With PBEsol, we obtain for ordered Hf<sub>0.5</sub>Zr<sub>0.5</sub>O<sub>2</sub> (space group P2<sub>1</sub>/c) (remark: doubtful: it includes the strain energy of another functional's geometry) a formation energy of -3.51 eV/atom.